Computed values

| Crystal | Space group | Theory | Remark | Calculated energy band gap [eV] | measured |
|---|---|---|---|---|---|
| Sc2ZrN3 | Immm | r2SCAN+rVV10 | - | 0.00 | - |
| NaInTe2 | I4/mcm | r2SCAN+rVV10 | - | 0.96 | - |
| orthorhombic Mg1 Se1 | Cmcm | r2SCAN+rVV10 | - | 2.42 | Mg1 Se1 (zinc blende, F-43m): band gap = 4.05 eV (300 K) |
| trigonal F6 Pt1 Rb2 | P-3m1 | r2SCAN0 | - | 6.28 | - |
| cubic Ba2 Ge1 Hg1 | Fm-3m | r2SCAN+rVV10 | - | 0.00 | - |
| InVO3 | P63mc | r2SCAN+U | - | 0.19 | - |
| BeNH | P4/nmm | HSE06 | - | 4.65 | - |
| K2Hf3O6(O2) | C2/m | HSEsol | - | 3.86 | - |
| hexagonal S8 Te6 W7 | P-6 | HSE06+D3 | - | 1.33 | - |
| tetragonal Mg1 O10 Pd2 Zn7 | P-4m2 | r²SCAN | - | 0.50 | - |
| rhombohedral Ba1 Ca1 Cd2 P4 Sn2 | R3m | HSE06 | - | 0.41 | - |
| Cu3Ag3Sn4Ge6P12 | R3m | HSE06 | - | 0.53 | - |
| Tm5AsS5 | C2/m | r²SCAN | 4f levels left out | 0.00 | - |
| orthorhombic Pd1 Sr2 | Pnma | r²SCAN | - | 0.00 | - |
| CsTlZnSiTe4 | Fdd2 | HSE06 | - | 1.98 | - |
| tetragonal Cd1 In2 P4 Sn1 | I-4 | DD-r2SCANH with spin-orbit coupling | - | 1.18 | - |
| rhombohedral Ca1 Co2 Ru4 Sb7 Ta3 Ti1 V2 | R3m | HSE06 | - | 0.63 | - |
| monoclinic Al3 N7 O1 P2 Si1 | Pm | DD-r2SCANH | - | 5.21 | - |
| tetragonal ordered MgTe0.5S0.5 | I-42d | r2SCAN+rVV10 | - | 3.11 | - |
| Ir4Sb9As3 | R3 | HSE06 | - | 0.64 | - |
| monoclinic As1 Ba2 H2 P1 Sr2 | P21 | DD-RSH-CAM with spin-orbit coupling | - | 2.13 | - |
| Mg6NbO8 | Cmmm | r²SCAN | - | 0.76 | - |
| La2CuSi3 | P-6m2 | r²SCAN | - | 0.00 | - |
| PbSn3Se4 | R3m | r2SCAN+rVV10 | without spin-orbit coupling | 0.16 | - |
| orthorhombic B2 O9 Sb4 | P21212 | HSE06 | - | 4.26 | - |
| tetragonal Bi1 Sb1 Zn1 | P41212 | HSE06 | - | 1.07 | - |
| monoclinic F10 Hf2 O2 Sr2 | C2/m | HSE06 | - | 5.88 | - |
| Sb2Te3 | Pnma | HSE06 | - | 0.65 | Sb2Te3 (rhombohedral, R-3m): band gap = 0.3 eV |
| β-TaON | - | r²SCAN | - | 2.35 | band gap = 2.5 eV |
| monoclinic As8 Cd4 Ge2 Si1 Sn1 | P2 | HSE06 | - | 0.68 | - |
| tetragonal Ag5 Ca1 Cd1 | I-4m2 | PBEsol | - | 0.00 | - |
| orthorhombic Ge2 Li2 S5 | Pmm2 | HSE06 | - | 2.19 | - |